Crystal & Symmetry & System & Functional & Remark & Result & observed \\
\hline
Ti₂WCo & Cmmm & - & r²SCAN & - & lattice constant a 4.348 Å; lattice constant b 4.351 Å; lattice constant c 6.190 Å; density 9.600 g/cm³; mean distance to the nearest neighbour 2.651 Å; mean distance from Co to its 8 nearest neighbours 2.633 Å & - \\
TlCuBiCl6 & C2 & (100) surface, 13.8 Å film & HSE & - & computed band gap 2.27 eV & - \\
Ga2Al3 & R-3m & (10-11) surface, 7.5 Å film & r2SCAN+SOC & doubtful & density of states within about 0.2 eV of the Fermi level 0.305 states/eV per atom & - \\
beryllium diphosphide & C2/c & - & GGA-PBEsol & - & formation energy -0.34 eV per atom & - \\
Cr₄N & Fdd2 & - & r²SCAN & - & density of states within about 0.2 eV of the Fermi level 0.965 states/eV per atom & - \\
Co₄AgSe₈ & I4̄m2 & neutral Se interstitial, 26-atom cell, chemical potentials of the pure elements & MACE-MPA-0 (machine-learned potential) & - & formation energy 0.33 eV & - \\
Y₂SSe₂ & Immm & neutral S-on-Se antisite, 35-atom cell, chemical potentials of the pure elements & GGA-PBEsol & - & formation energy -0.40 eV & - \\
Ru₅Ni₃(112̄0) & P6̄m2 & 4.0 Å thick & GAM & doubtful: it includes the strain energy of another functional's geometry & surface energy 2.92 J/m² & - \\
Ca₆Si₂O & P2₁/c & Mg atom occupying a Ca lattice site (site 1 of 3), 1-in-24 replacement & GGA-PBEsol & - & computed gap between filled and empty levels 0.165 eV & - \\
Ba₂Pt₃Cu & R3̄m & - & r²SCAN & - & volume 20.9 Å³ per atom & - \\
LaPdGeP(100) & P4/nmm & 12.5 Å thick & GGA-PBEsol & - & density of states within about 0.2 eV of the Fermi level 0.531 states/eV per atom & - \\
Ca₄Ag₄Te₄I₃Cl & Cm & - & r2SCAN+D3(BJ) & - & computed band gap 2.36 eV & - \\
MgY₂CoC & P4/mmm & - & PET-OMat-S (machine-learned potential) & - & bulk modulus 90 GPa & - \\
Mg₅STe₄(100) & I4̄m2 & 4.5 Å thick & mBEEF & doubtful: the cells may differ in a second way, such as a distortion that only some of them made, so their differences needn't come from the stated change & ionization potential 6.00 eV & - \\
rhenium trioxide(101̄0) & P6/mmm & 12.3 Å thick & HSE12s+SOC & doubtful & work function 7.22 eV & ReO3 (Pm-3m): work function = 6.75 eV (polycrystalline thin film) \\
Rh2BiPS2 & P21 & - & SCAN+rVV10 & doubtful: it includes the strain energy of another functional's geometry & formation energy -0.61 eV per atom & - \\
In₃Si₃PTe₈ & P1 & middle pair & r2SCAN+D3(BJ) & doubtful & interaction energy of the pair (negative for attraction) 0.083 eV & - \\
NiSn₂ & Fm3̄m & neutral interstitial H atom, 24-atom simulation cell & rev-vdW-DF2 & - & density of states within about 0.4 eV of the Fermi level 0.385 states/eV per atom & - \\
Cr5Mn & C2/m & - & LDA & doubtful: it includes the strain energy of another functional's geometry & formation energy 0.02 eV per atom & - \\
Ra₂Sn(111) & Fm3̄m & 9.8 Å thick & WC & doubtful: it includes the strain energy of another functional's geometry & surface energy 0.32 J/m² & - \\
trigonal GST-147 & - & Se atom occupying a Ge lattice site, 1-in-4 replacement & LDA & doubtful & net spin moment of the cell 0.096 μB; largest spin moment on one atom 0.037 μB & - \\
Ta2WTiC4 & I-4m2 & (100) surface, 6.6 Å film & GGA-PBEsol & - & work function 3.70 eV & - \\
Sr₂InGa₃S₈ & P222 & - & DD-r2SCANH & - & computed band gap 4.37 eV & - \\
potassium hexafluoroosmate(V) & R3̄ & - & r²SCAN & - & largest spin moment on one atom 2.285 μB & - \\
Ca₂LaAg₂Ge₂(112̄0) & R3̄m & 4.6 Å thick & r²SCAN & - & work function 3.06 eV & - \\
PtPdNi₂Ge₄ & Pm & Ga atom occupying a Pt lattice site, 1-in-4 replacement & SCAN+rVV10 & - & density of states within about 0.4 eV of the Fermi level 0.346 states/eV per atom & - \\
A15 Ta₃Sn & - & Cu atom occupying a Sn lattice site, 1-in-8 replacement & PET-OMat-S (machine-learned potential) & - & substitution energy 1.10 eV & - \\
MoPt₂Si₂Ge & Pmc2₁ & - & HSE & doubtful: it includes the strain energy of another functional's geometry & formation energy -0.66 eV per atom & - \\
EuMoO₄Cl & C2/m & neutral Eu-site vacancy, 28-atom simulation cell & r²SCAN & - & net spin moment of the cell 17 μB; largest spin moment on one atom 6.024 μB & - \\
PtNi₂Cu₅(100) & I4/mmm & 3.6 Å thick & HISS & doubtful & work function 4.62 eV & - \\
Zr₅Si₄ & P6₃/mcm & neutral Si-site vacancy (8-fold site), Si-rich limit, 36-atom supercell & LDA & doubtful: it includes the strain energy of another functional's geometry & formation energy 1.61 eV & - \\
In7NP6 & Cm & Sb substituting for P (site 3 of 3), 1 in 12 & HSE & - & computed gap between filled and empty levels 0.187 eV & - \\